Formula	System	Method	Remark	Isotropic ¹⁷O hyperfine coupling a [MHz]	Axial ¹⁷O hyperfine coupling b (A∥ = a + 2b) [MHz]
sapphire (aluminium oxide)	Cu_i, charge 0, spin 1/2, about C1 symmetry, nucleus: O with 4 Al at 1.84 to 2.10 Å and 1 Cu at 2.35 Å, 2.1 Å from the atom with the most spin	r2SCAN on HSE06 geometries	this charge is never the stable one; in a test radical the isotropic part was over 25% off the all-electron value	-163	-13.5